Computed values

Rh interstitial in a-GeS2, lowest-energy site per supercell, averaged over supercells
functional: PBEsol on r²SCAN geometries
remark: not checked against measurements; a learned potential made the glass; the guest binds to a flaw of the glass in some cells
(1+/1-) defect level above the top of the valence band: 0.51 eV